Simulation summary

We ran DFT-r2SCAN on the La-Ir-Zn compound La$_3$Ir$_4$Zn$_7$ (C2/m) and found that its ⟨q$_{Bader}$⟩(La) is 1.50 e, its ⟨q$_{Bader}$⟩(Ir) is -1.39 e and its ⟨q$_{Bader}$⟩(Zn) is 0.16 e.

When the barium copper uranium sulfide Ba$_3$CuU$_2$S$_9$ (Cm) is calculated with r2SCAN+rVV10, the ⟨q$_{Bader}$⟩(Ba) is 1.56 e, the ⟨q$_{Bader}$⟩(Cu) is 0.81 e, the ⟨q$_{Bader}$⟩(U) is 2.09 e and the ⟨q$_{Bader}$⟩(S) is -1.08 e.